Simulation summary

Formula, Space group, Theory, Remark, Formation energy per atom [eV per atom]
Ag3Cu3Sn2, "Amm2, No. 38", DFT (PBE), -, 0.04
VAl5, "R-3c, No. 167", PET-MAD-S 1.6 (machine-learned potential), -, -0.16
SnZnTe2, "Pmn2_1, No. 31", LAK, doubtful: it includes the strain energy of another functional's geometry, -0.22
GeSi7C4, P3m1, DFT (r2SCAN), doubtful: it includes the strain energy of another functional's geometry, 0.17